Calculated properties

compound & symmetry & system & method & remark & density of states within about 0.4 eV of the Fermi level [states/eV per atom] \\
\hline
NbWS₃Se & P3m1 & neutral selenium antisite on the sulfur site (site 1 of 3), 24 atoms/cell & r2SCAN & doubtful & 0.376 \\